DFT results

- free-standing Hf0.5Zr0.5O2 slab (parent phase: tetragonal P42/nmc, orientation: (112), cation layers: 8), indexed on a 3.6 × 3.6 × 5.2 Å cell, Hf and Zr in alternate planes, with 1 × (3 O replaced by 2 N) on each face per 37 Å² cell: r²SCAN on r²SCAN+rVV10 geometries (remark: not checked against measurements) E_rel of the parent crystal (reference: bulk monoclinic P21/c) 114.1 meV per cation
- freestanding (111)-oriented ZrO2 thin film 10 cation layers thick, cut from the ferroelectric orthorhombic Pca2_1 phase, polar c axis, bare surfaces: PBEsol on r²SCAN+rVV10 geometries (remark: not checked against measurements) E_rel of the parent crystal (reference: bulk monoclinic P21/c) 52.3 meV per cation, E_vac(P+ face) − E_vac(P− face) -2.98 eV
- free-standing HfO2 slab (parent phase: tetragonal P42/nmc, orientation: (112), cation layers: 8), hkl in the 3.6 × 3.6 × 5.2 Å cell setting, 5 H2O/36 Å² adsorbed on each face: r²SCAN on r²SCAN+rVV10 geometries (remark: not checked against measurements) E_rel of the parent crystal (reference: bulk monoclinic P21/c) 147.5 meV per cation